DFT-PBEsol gives a (110) thin film of CdSr (≈11 Å thick, Sr → La substitution at the outermost Sr sites) an average nearest-neighbor distance of 3.290 Å, a vertical height h between the lowest and highest atoms of 8.240 Å and a minimum distance d_min from a substitution site to any atom in the rest of the slab of 3.208 Å. DFT-PBEsol gives the (10-10) surface of α-titanium (5.0 Å thick film) an average nearest-neighbor distance of 2.725 Å, a slab thickness d between the centres of the outermost atoms of 3.093 Å and a minimum distance between any two atoms of 2.725 Å. DFT-PBEsol gives the (11-20) surface of TiRh in R-3m (5.9 Å film) an average nearest-neighbor distance of 2.527 Å, a slab thickness d between the centres of the outermost atoms of 4.426 Å and a minimum distance between any two atoms of 2.486 Å. PBE+D3(BJ) gives a free-standing 2D crystal of hexagonal ordered In0.5Ga0.5Te in P63mc, #186 (1 monolayer) an average nearest-neighbor distance of 2.691 Å, a vertical height h between the lowest and highest atoms of 5.328 Å and a lattice parameter a of 4.177 Å. DFT-PBE predicts that the (010) surface of orthorhombic Zn2MgO3 in Imm2, #44 (9.8 Å thick film) has an average nearest-neighbor distance of 1.946 Å, a slab thickness d between the centres of the outermost atoms of 8.082 Å and a minimum distance between any two atoms of 1.876 Å. DFT-PBE gives the (100) surface of orthorhombic WTiO5 in Pmn21, #31 (7.6 Å thick film) an average nearest-neighbor distance of 1.779 Å, a slab thickness d between the centres of the outermost atoms of 6.502 Å and a minimum distance between any two atoms of 1.699 Å. DFT-PBEsol gives the (110) surface of tetragonal Al3NiRu in I4mm, #107 (8.6 Å thick film) an average nearest-neighbor distance of 2.460 Å, a slab thickness d between the centres of the outermost atoms of 6.731 Å and a minimum distance between any two atoms of 2.351 Å. rev-vdW-DF2 gives a free-standing 2D crystal of rhombohedral GeBi2Te4 in R3m, #160 (2-layer stack) an average nearest-neighbor distance of 3.034 Å, a vertical height h between the lowest and highest atoms of 25.30 Å and a mean layer spacing of 14.04 Å.